Simulation summary

## ordered Ta$_{0.875}$Nb$_{0.125}$ (Im$\bar{3}$m, #229), $\mathrm{Ti_{Ta}}$ center (next to 8 Ta), 1 in 28
PBE results
lattice parameter a: 6.631 Å
⟨d$_{NN}$⟩ (dopant site, 8-fold coordination): 2.872 Å
change in cell volume per atom: -0.242 %